PtInAl (F-43m), neutral platinum monovacancy (V(Pt)), 24 atoms per supercell | DFT-PBEsol (remark: doubtful) | density of states within about 0.4 eV of the Fermi level 0.431 states/eV per atom